First-principles data

## wurtzite-type ZnO(0001) layer contacted on both sides by grounded MoSi₂(110) electrodes, 8 cation planes thick, tetragonal MoSi2 strained to fit the film, abrupt single-domain model
r²SCAN+rVV10 results
remark: this method missed its lab check; the electrode is strained by up to 5.6%; carriers spilled into the film in r2SCAN+rVV10, so barriers and fields reflect a pinned band edge, not the interface; includes any change in the interface's bonding
change in electron barrier height on polarisation reversal (pointing away from the electrode minus towards it): -0.92 eV
effective screening length of the electrodes: -0.045 Å

## shorted metal-ferroelectric-metal structure of Pca2_1 ZrO₂(001) with W(110) as top and bottom electrodes, 8 cation planes thick, bcc W strained to fit the film, abrupt single-domain model, polarization counted from cubic fluorite, with 1 O removed for each outermost cation at its top interface, at the top electrode
r²SCAN+rVV10 results
remark: this method missed its lab check; includes any change in the interface's bonding
change in electron barrier height on polarisation reversal (pointing away from the electrode minus towards it): 0.80 eV
effective screening length of the electrodes: 0.070 Å

## MFM capacitor at V = 0 (film: Pca21 HfO₂ (001), both electrodes: TaN (111) with N termination), 8 cation planes thick, rock-salt TaN strained to fit the film, abrupt single-domain model, polarization counted from cubic fluorite
LDA on r²SCAN+rVV10 geometries results
remark: the same calculation in r2SCAN+rVV10 missed its lab check; an electrode reconstructed; includes any change in the interface's bonding
change in electron barrier height on polarisation reversal (pointing away from the electrode minus towards it): -1.89 eV

## wurtzite Al₀.₆₇Sc₀.₃₃N(0001) capacitor with short-circuited W(110) electrodes, 8 cation planes thick, ordered alloy with zigzag chains of the rarer cation, bcc W strained to fit the film, abrupt single-domain model, with 1/3 N added for each outermost cation at its top interface, at the top electrode
PBEsol on r²SCAN+rVV10 geometries results
remark: the same calculation in r2SCAN+rVV10 missed its lab check; includes any change in the interface's bonding
change in electron barrier height on polarisation reversal (pointing away from the electrode minus towards it): -0.35 eV

## short-circuited NbN(111)/Al₀.₈₆B₀.₁₄N(0001)/NbN(111) capacitor with a wurtzite film and Nb-terminated electrodes, 8 cation planes thick, ordered alloy with zigzag chains of the rarer cation, rock-salt NbN strained to fit the film, single domain
RPBE on r²SCAN+rVV10 geometries results
remark: the same calculation in r2SCAN+rVV10 missed its lab check; an electrode reconstructed; an interface reacted; includes any change in the interface's bonding
change in electron barrier height on polarisation reversal (pointing away from the electrode minus towards it): -0.41 eV

## shorted metal-ferroelectric-metal structure of Pca2_1 Hf₀.₅Zr₀.₅O₂(001) with Ag(111) as top and bottom electrodes, 8 cation planes thick, ordered alloy, fcc Ag strained to fit the film, abrupt single-domain model, polarization counted from cubic fluorite
PBEsol with a finer k-mesh on r²SCAN+rVV10 geometries results
remark: the same calculation in r2SCAN+rVV10 missed its lab check; includes any change in the interface's bonding
change in electron barrier height on polarisation reversal (pointing away from the electrode minus towards it): -0.50 eV

## Ag(001)/P4mm-PbZr₀.₅Ti₀.₅O₃(001)/Ag(001) junction in short circuit, 16 cation planes thick, ending in (Zr,Ti)O2 below and PbO above, ordered alloy, fcc Ag strained to fit the film, single domain, at the top electrode
TASK on r²SCAN+rVV10 geometries results
remark: the same calculation in r2SCAN+rVV10 missed its lab check; sensitive to the k-mesh; an interface reacted; includes any change in the interface's bonding
change in electron barrier height on polarisation reversal (pointing away from the electrode minus towards it): 0.32 eV

## a shorted capacitor of polar (Pca21) Hf0.5Zr0.5O2 (001) between Mo(110) electrodes, 8 cation planes thick, ordered alloy, bcc Mo strained to fit the film, abrupt single-domain model, polarization counted from cubic fluorite, with Sr in place of all the outermost cations and 1 O removed for each outermost cation at its top interface, at the bottom electrode
PBEsol with a finer k-mesh on r²SCAN+rVV10 geometries results
remark: the same calculation in r2SCAN+rVV10 missed its lab check; includes any change in the interface's bonding
change in electron barrier height on polarisation reversal (pointing away from the electrode minus towards it): 0.38 eV

## short-circuited TaC(111)/Zn₀.₆₇Mg₀.₃₃O(0001)/TaC(111) capacitor with a wurtzite film and C-terminated electrodes, 8 cation planes thick, ordered alloy with zigzag chains of the rarer cation, rock-salt TaC strained to fit the film, abrupt single-domain model
r²SCAN+rVV10 results
remark: this method missed its lab check; a band edge is near the Fermi level in r2SCAN+rVV10, so carriers may spill into the film; includes any change in the interface's bonding
change in electron barrier height on polarisation reversal (pointing away from the electrode minus towards it): -1.95 eV
effective screening length of the electrodes: -0.095 Å

## short-circuited capacitor of wurtzite Al₀.₆₇Sc₀.₃₃N (0001) between a Pt(111) bottom electrode and a W(110) top electrode, 8 cation planes thick, ordered alloy with zigzag chains of the rarer cation, fcc Pt and bcc W strained to fit the film, abrupt single-domain model, at the top electrode
TASK on r²SCAN+rVV10 geometries results
remark: the same calculation in r2SCAN+rVV10 missed its lab check; an electrode reconstructed; includes any change in the interface's bonding
change in electron barrier height on polarisation reversal (pointing away from the electrode minus towards it): -0.47 eV

## MFM capacitor at V = 0 (film: Pca21 Hf₀.₅Zr₀.₅O₂ (001), both electrodes: WN (0001) with W termination), 8 cation planes thick, ordered alloy, NiAs-type WN strained to fit the film, abrupt single-domain model, polarization counted from cubic fluorite
LDA on r²SCAN+rVV10 geometries results
remark: the same calculation in r2SCAN+rVV10 missed its lab check; the electrode is strained by up to 7.2%; sensitive to spin; includes any change in the interface's bonding
change in electron barrier height on polarisation reversal (pointing away from the electrode minus towards it): -0.15 eV

## shorted metal-ferroelectric-metal structure of Pca2_1 ZrO₂(001) with Cr(110) as top and bottom electrodes, 8 cation planes thick, bcc Cr strained to fit the film, abrupt single-domain model, polarization counted from cubic fluorite
RPBE on r²SCAN+rVV10 geometries results
remark: the same calculation in r2SCAN+rVV10 missed its lab check; includes any change in the interface's bonding
change in electron barrier height on polarisation reversal (pointing away from the electrode minus towards it): 0.14 eV